First-principles data

We ran rigid-ion Morse (force field) on Sr₂ZnO₃ [Immm] (remark: without LO-TO splitting) and found that its highest Γ-point phonon frequency is 597 cm^-1.
When LuSb₂O₄Cl [P4/mmm] (biaxial ε∥ = +1.6%, (100) plane) is calculated with DFT-PBEsol (remark: without LO-TO splitting), the highest Γ-point phonon frequency is 553 cm^-1.
When YSeI [Pmmn] is calculated with r2SCAN+D3(BJ) (remark: without LO-TO splitting), the highest Γ-point phonon frequency is 202 cm^-1.
When Ag₂ZnIn [R3m] is calculated with PET-MAD-S 1.6 (machine-learned potential) (remark: without LO-TO splitting), the highest Γ-point phonon frequency is 175 cm^-1.
We ran sX-LDA on B3 beryllium sulphide (biaxial ε∥ = +1%, (110) plane) (remark: without LO-TO splitting) and found that its highest Γ-point phonon frequency is 588 cm^-1.
We ran DFT-r2SCAN on BGa4P4Sb [R3m] (remark: without LO-TO splitting) and found that its highest Γ-point phonon frequency is 563 cm^-1.
When Sr3CaBr8 [I4/mmm] is calculated with DFT-r2SCAN (remark: without LO-TO splitting), the highest Γ-point phonon frequency is 153 cm^-1.
We ran HSEsol+SOC on CsKAuAs [Ama2] (at the lattice parameters of RbKAuAs) (remark: without LO-TO splitting) and found that its highest Γ-point phonon frequency is 228 cm^-1.